Simulation summary

aqueous [AuCl3]²⁻, trigonal planar, singlet
functional: B3LYP-D4/C-PCM with no outer waters
shortest gold–chlorine bond length: 2.526 Å
maximum bond length r_max(Au–Cl): 2.535 Å